First-principles data

With GGA-PBEsol, we obtain for the tetragonal CeCuOS (1 0 0) surface [#129] (3.8 Å slab) a mean nearest-neighbour (NN) spacing of 2.252 Å, a geometric slab thickness excluding atomic radii of 2.549 Å and a min. internuclear distance of 2.230 Å.

Calculations on the rhombohedral InBiSe₂ (101̄0) surface [#166] (3.7 Å slab) with GGA-PBEsol yield a mean nearest-neighbour (NN) spacing of 2.739 Å, a geometric slab thickness excluding atomic radii of 3.578 Å and a min. internuclear distance of 2.664 Å.

Calculations on a (0 0 1) slab of lakargiite (calcium zirconate) (5.6 Å slab) with HSE yield a mean nearest-neighbour (NN) spacing of 2.058 Å, a geometric slab thickness excluding atomic radii of 4.615 Å and a min. internuclear distance of 1.932 Å.

With r²SCAN, we obtain for the monoclinic WIrRh (0 1 0) surface [#11] (10.8 Å slab) a mean nearest-neighbour (NN) spacing of 2.623 Å, a geometric slab thickness excluding atomic radii of 8.646 Å and a min. internuclear distance of 2.588 Å.